Simulation summary

orthorhombic MnFeB2 (Amm2, no. 38); r²SCAN; density 6.62 g cm⁻³; signed distance to the hull of all other phases (positive above) -13 meV atom⁻¹; E_coh 5.46 eV per atom; N(EF) 0.35 per eV per atom
tetragonal Cs2TlGdTe4 (I-42m, no. 121); r²SCAN+rVV10 (remark: the magnetic order is undecided); total magnetic moment per atom 0.88 μB/atom
rhombohedral CrWCl6 (R3, no. 146); r²SCAN+U+rVV10; density 3.98 g cm⁻³; signed distance to the hull of all other phases (positive above) 3 meV atom⁻¹
MnP-type VAs (Pnma); PBE; total magnetic moment per atom 0.00 μB/atom
RbAgLa2Se4 (R3m); r²SCAN+rVV10; formation energy from the elements -1.76 eV per atom
ZrMoP (P-62m), (10-10) surface; r²SCAN; workfunction 3.70 eV
Na4Ga3As3O2 (P3m1), no spin; r²SCAN; formation energy from the elements -1.01 eV per atom
orthorhombic La3Ni2Sn7 (Cmmm, no. 65); r²SCAN; density 7.62 g cm⁻³; E_coh 4.32 eV per atom; N(EF) 0.34 per eV per atom